Calculated properties

HSE06-D3(BJ)//r2SCAN+rVV10 predicts that the reaction O-H* + HfCpCl3 → O-HfCl3* + CpH (HfCpCl3 = trichloro(cyclopentadienyl)hafnium) at a full inhibitor layer of acetylacetone (enol) (bound by Hacac + OH* → C5H7O2* + H2O; 3.3 per nm²), less one molecule per cell, on OH-terminated amorphous HfO₂ (6.7 OH nm⁻²) (simulation cell cross-section 1.19 nm²) (remark: not checked against measurements; one patch of a glass that a learned potential made) has a saddle-point energy relative to the isolated reactants of 0.86 eV, an activation barrier from the adsorbed state of 1.51 eV, an ETS(inhibited) − ETS(uninhibited), each at its best site of 2.17 eV, a ΔE, separated reactants → adsorbed products of 0.07 eV and an energy of the separated products relative to the separated reactants of -1.60 eV.